Simulation summary

LaRh2Pt3 in Cmmm
functional: r2SCAN+rVV10
DOS near EF (about ±0.4 eV): 0.733 states/eV per atom

LaS2 in Immm, no. 71
functional: r2SCAN
E_f: -2.13 eV per atom
experimental value: LaS2 (phase not stated): formation enthalpy = -148.3 kcal/mol, or -2.144 eV/atom (298 K)

MnCu2Zn6 in C2/m, no. 12, (010)-oriented surface, d_slab = 3.8 Å
functional: r2SCAN
remark: not the ground state
γ_surf: 1.25 J/m²

Mg2NiBr6 in C2/m, no. 12
functional: PET-OMat-S+D3(BJ) (machine-learned potential)
bulk modulus B0: 26 GPa

MgHg2ZnTe4 in R3m, no. 160, (11-20)-oriented surface, d_slab = 4.5 Å
functional: r2SCAN
CBM depth below vacuum: 3.36 eV

BaSr2CaO4 in P4/mmm, no. 123
functional: SevenNet-0 (machine-learned potential)
average volume per atom: 18.2 Å3/atom

Ag2TeSe4 in Pbam, no. 55, vanadium substitutional on tellurium, 1 out of 4
functional: HSE06
DOS near EF (about ±0.4 eV): 0.240 states/eV per atom
spin polarization near the Fermi level: 14.16 %
total spin magnetic moment of the cell: 1.277 μB
largest local magnetic moment (spin contribution): 1.910 μB

W4C3 in R-3m, no. 166, (11-20)-oriented surface, d_slab = 7.5 Å
functional: r2SCAN+rVV10
electron work function: 4.66 eV

In2Ga2STe3 in R3m, no. 160
functional: SevenNet-l3i5 (machine-learned potential)
remark: without LO-TO splitting
highest optical phonon frequency at Γ: 146 1/cm

Ba2HfS2Se2 in I4/mmm, no. 139, (100)-oriented surface, d_slab = 12.3 Å
functional: BEEF-vdW
remark: doubtful: it includes the strain energy of another functional's geometry
γ_surf: 0.57 J/m²

delta-MoN in P63mc, no. 186, scandium substitutional on molybdenum (site 1 of 2), 1 out of 16
functional: PET-OMAD-S (machine-learned potential)
ΔE_sub: -2.27 eV

Rh2NiAl in P4/mmm, no. 123, neutral nitrogen interstitial, 32-atom cell, chemical potentials of the pure elements
functional: r2SCAN
E_f: 1.46 eV

MgCd2S2Te in P3m1, (11-20) surface, 6.4 Å film
functional: HSE06
calculated band gap Eg: 2.60 eV

GaP in P42/mnm, no. 136, (001)-oriented surface, d_slab = 7.7 Å
functional: SCAN+rVV10
VBM depth below vacuum: 5.75 eV
experimental value: GaP (F-43m): ionisation energy = 6.05 eV

PtSn2V2Se10 in Cm, no. 8, isolated sheet, 2 ML
functional: r2SCAN+rVV10
remark: not the ground state; doubtful
electron work function: 5.87 eV

Be2Hf in P6/mmm, no. 191
functional: LDA
DOS near EF (about ±0.2 eV): 0.555 states/eV per atom
avg. Fermi velocity vF: 4.766 10⁵ m/s

Mg2Cd2S3Te in R3m, no. 160, (11-20)-oriented surface, d_slab = 4.2 Å
functional: r2SCAN
calculated minimum vertical band gap: 2.892 eV

SnGe2Si4 in P1, Sb substituting for Sn (next to 1 Ge, 1 Si and 2 Sn), 1 in 4
functional: mBEEF
DOS near EF (about ±0.4 eV): 0.202 states/eV per atom

BaMgAg2In in I-4m2, no. 119, (100)-oriented surface, d_slab = 6.8 Å
functional: r2SCAN
remark: doubtful
DOS near EF (about ±0.2 eV): 0.433 states/eV per atom

HfGeO4 in I41/amd, no. 141, neutral hydrogen interstitial, 36-atom cell, chemical potentials of the pure elements
functional: SevenNet-l3i5 (machine-learned potential)
E_f: 0.61 eV

Zr2Pd4ZnAl in P-3m1, no. 164
functional: PBEsol
remark: without LO-TO splitting
highest optical phonon frequency at Γ: 320 1/cm

GaAl2Sb3 in P2, no. 3, zinc substitutional on gallium, 1 out of 4
functional: HSE06
remark: doubtful: it includes the strain energy of another functional's geometry
ΔE_sub: 0.80 eV

Sc3Co2Ga in P4/mmm, no. 123, nickel substitutional on cobalt, 1 out of 8
functional: r2SCAN
remark: doubtful: it includes the strain energy of another functional's geometry
ΔE_sub: -0.30 eV

Cd2HgSe3 in P21, no. 4, neutral cadmium-on-mercury antisite, 24-atom cell, chemical potentials of the pure elements
functional: MACE-MPA-0 (machine-learned potential)
E_f: -0.87 eV